Simulation summary

* Al2SiS (I-42d): the study of doping limits (r2SCAN, against HSE06's band edges) VBM-referenced Fermi energy at the hole-doping limit 0.63 eV, upper limit of the Fermi level under n-type doping, measured down from the CBM -0.22 eV
* SrGe7N10 (Pc): r²SCAN density 4.88 g cm⁻³, E_compound − E_competing phases 35 meV/atom, crystal binding energy relative to isolated atoms 4.53 eV per atom
* InAuZr6 (Pm-3), (211)-oriented surface: the study of adsorption in BEEF-vdW (on RPBE's structures) BEEF-vdW error estimate for E_ads(H) 0.08 eV
* zinc-blende beryllium sulphide, (110)-oriented surface: r²SCAN semilocal ionization energy 6.71 eV, EA (semi-local DFT) 3.12 eV
* Mo8RuZr7O32 (I-42m): r2SCAN+U cell volume per atom 10 Å3/atom
* CsI4 (P21/c), (011) surface: r2SCAN+rVV10 surface energy per unit area 0.2 J/m^2
* HgCu2SiTe3Se (Cm), (11-1)-oriented surface: r2SCAN+rVV10 surface energy per unit area 0.5 J/m^2
* NiGeSb (P21/c), H_i: r²SCAN E_bind (single H interstitial) -0.67 eV, relaxation volume Ω_rel of an interstitial hydrogen atom 7.2 Å³, total magnetic moment of the cell with one extra H atom relative to the pristine cell 0.00 Bohr magnetons
* C14 Fe2Zr (P63/mmc), V_Fe^0, Fe-rich: r²SCAN E_f 2.6 eV
* V5Ge (P42/mmc): r²SCAN formation enthalpy -0.3 eV per atom
* Ca3Al2O6 (tricalcium aluminate) (R-3), (3-1-21)-oriented surface: r²SCAN surface energy per unit area 1.2 J/m^2
* pilsenite (Bi4Te3) (R-3m): HSE theoretical VBM–CBM gap 0.0 eV